Simulation summary

bare GaN(10-10), surface Ga atom (bonded to 4 N, and to Ga of the adsorbate; 1.1 Å below the adsorbate-free surface's top heavy atom) beside reacted GaMe3 (split into CH3Ga (on Ga and N) and 2 × CH3 (on Ga)), coverage 1.01 per nm² by r²SCAN on r²SCAN+rVV10 geometries (remark: other products may be lower) -> Bader charge of Ga (ground state) 1.58 e, Bader charge of Ga (with the core hole, counting its charge) 1.90 e